Calculated properties

H interstitial near the amorphous ZrO₂/amorphous Al₂O₃ interface, distance to interface 2 = 1.6 Å, in a-ZrO₂, CN(O) = 1 at q = +1, CN(Zr) = 2 at q = -1 by HISS (remark: one site in one model; a metastable level in HSE06; the H stays a proton, with its electrons on the stack's own atoms; its depth differs with its charge; the same calculation in HSE06 missed its lab check) => transition level above valence band of amorphous ZrO2 (+1/0) 5.46 eV, transition level above valence band of amorphous ZrO2 (0/-1) 2.78 eV